DFT results

Hf3V2C3N2 [I4/mmm], on the lattice of Hf3Nb2C3N2
functional: GGA-PBEsol
mean distance to the nearest neighbour: 2.134 Å
mean distance from the V site to its 6 nearest neighbours: 2.219 Å